DFT results

[DD-RSH-CAM with spin-orbit coupling] Ba2La2MgO12Ti3 in No. 166: theoretical band gap = 4.88 eV